First-principles data

a-SiO$_2$ (4.1 OH/nm²), reaction O-H* + Hf(NMe2)4 → O-Hf(NMe2)3* + HNMe2 (Hf(NMe2)4 = tetrakis(dimethylamido)hafnium) at a full inhibitor layer of acetic acid (bound by AcOH + OH* → C2H3O2* + H2O; 3.4 per nm²), less one molecule per cell,, cell footprint 1.45 nm² / ωB97M-V//r2SCAN+rVV10 (remark: not checked against measurements; from a constrained structure, not a true saddle; one patch of a glass that a learned potential made; the slab has a lower form) / transition-state energy (relative to the separated reactants): -0.86 eV / activation barrier (from the adsorbed state): 0.21 eV
clean W(110), reaction MoCl5 → MoCl4* + Cl* at a full inhibitor layer of trimethylamine (bound by NMe3 → C3H8N* + ½ H2; 3.4 per nm²), cell footprint 1.48 nm² / optB88-vdW//r2SCAN+rVV10 (remark: not checked against measurements) / transition-state energy (relative to the separated reactants): -3.25 eV / activation barrier (from the adsorbed state): 0.25 eV / shift of the transition-state energy by the inhibitor (inhibited less uninhibited surface, each at its best site): 2.74 eV / reaction energy (from the separated reactants to the adsorbed products): -3.21 eV
clean Ru(0001), reaction Hf(MeCp)2Me(OMe) → C14H19HfO* + H* (by C-H scission; Hf(MeCp)2Me(OMe) = methoxo(methyl)bis(methylcyclopentadienyl)hafnium) at a full inhibitor layer of butanal (bound by butanal → C4H7O* + ½ H2; 3.8 per nm²), cell footprint 1.57 nm² / r2SCAN+rVV10 (remark: not checked against measurements; the inhibitors move aside, over an unknown barrier) / transition-state energy (relative to the separated reactants): 0.80 eV / activation barrier (from the adsorbed state): 1.65 eV / shift of the transition-state energy by the inhibitor (inhibited less uninhibited surface, each at its best site): 3.13 eV
a-Al$_2$O$_3$ (7.2 OH/nm²), reaction [C6H4N3]* + MoO2Cl2 → Cl* + [C6H4N3]MoO2Cl at a full inhibitor layer of benzotriazole (bound by benzotriazole + OH* → C6H4N3* + H2O; 3.6 per nm²), less one molecule per cell,, cell footprint 1.11 nm² / optB88-vdW//r2SCAN+rVV10 (remark: not checked against measurements; from a constrained structure, not a true saddle; one patch of a glass that a learned potential made; the slab has a lower form) / transition-state energy (relative to the separated reactants): 0.40 eV / activation barrier (from the adsorbed state): 1.77 eV